Computed values

Crystal & Space group & System & Method & Remark & Result & expt. \\
\hline
Mg2Ni3Si & R-3m & neutral Si-on-Ni antisite, 24-atom cell & WC & - & DOS near E_F (about ±0.4 eV) 0.451 states/eV per atom & - \\
AuRb₄Br₃ & Cmmm & neutral Rbᵢ defect, 32-atom simulation cell & PBEsol+D3(BJ) & doubtful: the moment doesn't fit the electron count, so bands are partly filled on this k-mesh & total spin magnetic moment of the cell 0.897 μ_B; maximum local spin moment 0.132 μ_B & - \\
CuAu₄Pd₃(010) surface & C2/m & 10.0 Å thick film & vdW-DF3-opt1 & - & work function φ 5.5 eV & - \\
Al(101̄0) surface & R3̄m & 10.7 Å thick film & r2SCAN & - & surface formation energy 1.0 J m-2 & Al (Fm-3m): mean surface energy 1.14 J/m² (in ultra high vacuum or helium) \\